DFT results

## Pt5Al6 (space group Immm)
SCAN results
remark: doubtful: it includes the strain energy of another functional's geometry
heat of formation: -1.19 eV/atom

## AlC6Si5Ta12 (space group P-62m)
OFR2 results
remark: doubtful: it includes the strain energy of another functional's geometry
heat of formation: -0.56 eV/atom

## TiRh5 (space group Cmmm)
PBEsol results
heat of formation: -0.41 eV/atom

## Cs2Rb2Au2PAs (space group Pm)
PET-OMat-S (machine-learned potential) results
heat of formation: -0.49 eV/atom

## Pt7AlGe2 (space group I4/mmm)
PBEsol results
heat of formation: -0.51 eV/atom

## SrMgAg2In2 (space group P-3m1)
WC results
heat of formation: -0.31 eV/atom

## C2N2Nb3W (space group P3m1)
SCAN results
heat of formation: -0.74 eV/atom

## Co2Cu2MoTa3 (space group P4mm)
SevenNet-l3i5 (machine-learned potential) results
heat of formation: -0.01 eV/atom

## FeSbP (space group Pmn21)
PBEsol results
heat of formation: -0.30 eV/atom

## Br3Pu (space group P6_3/m)
r2SCAN results
remark: doubtful: it includes the strain energy of another functional's geometry
heat of formation: -2.06 eV/atom
observed: Br3Pu (Cmcm): formation enthalpy = -187.2 kcal/mol (298 K)

## CoNi3TaZr (space group Cc)
r2SCAN results
heat of formation: -0.23 eV/atom

## CaS2 (space group Pna2_1)
r²SCAN+D3(BJ) results
heat of formation: -1.64 eV/atom

## ordered CdS0.2Se0.2Te0.6 (space group R3m), R3m ordering, 7% unlike pairs
vdW-DF results
remark: doubtful: it includes the strain energy of another functional's geometry
heat of formation: -0.50 eV/atom

## Al2MgO6Ti (space group P-3m1)
SevenNet-0 (machine-learned potential) results
heat of formation: -2.89 eV/atom

## CoF2MnO2 (space group Cmmm)
r2SCAN results
remark: not the ground state; doubtful: it includes the strain energy of another functional's geometry
heat of formation: -1.99 eV/atom

## ordered CdS0.75Se0.25 (space group P3m1)
PBEsol results
heat of formation: -0.60 eV/atom

## Hf3P2Sc (space group P-4m2)
rSCAN results
remark: doubtful: it includes the strain energy of another functional's geometry
heat of formation: -0.96 eV/atom

## CrIr6Ta (space group P4/mmm)
r2SCAN results
heat of formation: -0.46 eV/atom

## HgMg2Se2Te (space group Cm)
PET-MAD-S 1.6 (machine-learned potential) results
heat of formation: -0.95 eV/atom

## AgCdCuSe2SiTe2 (space group C2)
HSE06 results
heat of formation: -0.38 eV/atom

## ordered Hf3.5Zr0.5CN (space group Pmm2)
PBEsol results
heat of formation: -1.04 eV/atom

## STe2Zn3 (space group P3m1)
PBEsol results
heat of formation: -0.47 eV/atom

## Cr2Pt3 (space group I4/mmm)
PBEsol results
heat of formation: -0.20 eV/atom

## Ge3PdSr (space group I4mm)
BEEF-vdW results
heat of formation: -0.51 eV/atom